Calculated properties

With WC, we obtain for PRhF6 (R-3) a V/N of 13.0 Å³/atom.
With HSE06+D3(BJ), we obtain for the copper vanadium sulfide Cu2VS4 (P-42m) ((001)-plane biaxial strain: +1.6%) a calculated electronic band gap of 0.00 eV.